First-principles data

A neutral V_{Ga} center (site 1 of 2) in Ga2 Mg3 N8 Si3 [P-4, #81] (32-atom cell, μi = μi(pure element)) was studied in hybrid DFT (HSE06) (remark: doubtful: it includes the strain energy of another functional's geometry), where its ΔEf equals 7.95 eV.
A neutral V_{S} center (site 1 of 7) in Nb1 S7 Te1 W3 [P3m1, #156] (36-atom cell, μi = μi(pure element)) was studied in r2SCAN+D3(BJ), where its ΔEf equals 3.88 eV.
A neutral H_{i} center in La2 Mg1 Sn8 [P4/mmm, #123] (33-atom cell, μi = μi(pure element)) was studied in DFT (r2SCAN) (remark: doubtful), where its ΔEf equals 0.46 eV.
Within rMS-RPBEl, a neutral V_{Sc} center (13-fold site) in Au2 Mg1 Sc3 [P4/mmm, #123] (54-atom cell, μi = μi(pure element)) (remark: doubtful: it includes the strain energy of another functional's geometry) is found to have a ΔEf of 1.24 eV.
A neutral Ni_{Ga} center in B1 Ga1 La1 Ni3 [P-31m, #162] (36-atom cell, μi = μi(pure element)) was studied in DFT (r2SCAN) (remark: doubtful), where its ΔEf equals 0.27 eV.
A neutral Ga_{Ir} center in Ba1 Ga2 Ir1 Pt1 [P4/nmm, #129] (30-atom cell, μi = μi(pure element)) was studied in DFT (r2SCAN), where its ΔEf equals 0.70 eV.
A neutral V_{Y} center in Fe1 Ga12 Y4 [Im-3m, #229] (34-atom cell, μi = μi(pure element)) was studied in r2SCAN+rVV10 (remark: doubtful: it includes the strain energy of another functional's geometry), where its ΔEf equals 3.53 eV.
A neutral P vacancy (4-fold site) in Ba3Cu4P4 [P-3m1] (33-atom cell, from the pure elements) was studied in hybrid DFT (HSE06) (remark: doubtful: it includes the strain energy of another functional's geometry), where its ΔEf equals -0.40 eV.
A neutral Cu_{Ir} center (site 2 of 2) in Al2 Co1 Cu1 Ir2 Ti2 [P-4m2, #115] (32-atom cell, μi = μi(pure element)) was studied in DFT (PBEsol), where its ΔEf equals 1.46 eV.
Within DFT (PBEsol), a neutral V_{Sr} center in Au1 In1 La1 Sr1 [F-43m, #216] (32-atom cell, μi = μi(pure element)) is found to have a ΔEf of 2.26 eV.
Within SCAN+rVV10, a neutral V_{Ba} center (site 1 of 2) in Ba2 Ca1 O4 Sr1 [P2/m, #10] (32-atom cell, μi = μi(pure element)) (remark: doubtful: it includes the strain energy of another functional's geometry) is found to have a ΔEf of 6.71 eV.
Within DFT (PBEsol), a neutral N_{Ru} center (next to 2 C and 1 N) in C1 Mo2 N1 Ru2 [Pm, #6] (36-atom cell, μi = μi(pure element)) (remark: doubtful: it relaxed to a cell whose proportions differ from the given one's by over 8%) is found to have a ΔEf of 1.40 eV.
Within SevenNet-l3i5 (machine-learned potential), a neutral P_{Ga} center (site 1 of 5) in Al1 Ga5 N1 P5 [Pm, #6] (24-atom cell, μi = μi(pure element)) is found to have a ΔEf of 1.27 eV.
A neutral Sc_{In} center in In2 O1 Sc4 [I4/mmm, #139] (35-atom cell, μi = μi(pure element)) was studied in hybrid DFT (HSE06) (remark: doubtful: it includes the strain energy of another functional's geometry), where its ΔEf equals 3.02 eV.
A neutral Ge vacancy (site 2 of 3) in SiGe [C2] (30-atom cell, Ge-rich) was studied in AM05 (remark: doubtful: it includes the strain energy of another functional's geometry), where its ΔEf equals 2.99 eV.
Within hybrid DFT (HSE06), a neutral Hf_{Zr} center in Hf3 N6 Nb2 Zr1 [P-6m2, #187] (48-atom cell, μi = μi(pure element)) (remark: doubtful: it includes the strain energy of another functional's geometry) is found to have a ΔEf of 0.21 eV.